Li3AsO4 (P-43n, cubic), +3% biaxial strain in (001), no Poisson relaxation by LAK -> computed smallest direct gap 4.859 eV
Ta2SnO6 (C2/c, monoclinic), under biaxial strain of -3% in the (010) plane by DD-RSH-CAM -> computed smallest direct gap 3.433 eV
H2CdF4 (C2/m, monoclinic), pressurized to 5 GPa by DSH -> computed smallest direct gap 10.64 eV
ST12 Ge, under biaxial strain of -1.5% in the (100) plane by HSE06 -> computed smallest direct gap 1.076 eV, median energy of the optical transitions 3.033 eV, energy relative to the unstrained cell 5.725 meV/atom, mean in-plane stress, positive in tension -2.609 GPa